Simulation summary

rev-vdW-DF2 gives Ta(NH2)Cp adsorbed on N-terminated ε-TaN(10-11) (remark: this method missed its lab check) an E_form using solid Ta and CH4, NH3 and H2 gases as references of 2.38 eV.

r2SCAN+rVV10//rev-vdW-DF2 predicts that CCHCHCCHC adsorbed on Ru(0001) precovered with 9.8 O per nm² (1.02 nm² cell) (remark: the same calculation in rev-vdW-DF2 missed its lab check on clean surfaces) has a formation energy relative to CH4(g) and H2(g) of 8.33 eV and a weakening of adsorption relative to the clean surface (positive if weaker) of 2.42 eV.